Rb7Na4Ce4SnF24 [P1] | r²SCAN+U | mean atomic volume: 18.4 Å³ per atom
Ca2Cu2Ga [Immm, orthorhombic] | r²SCAN | compression modulus: 55 GPa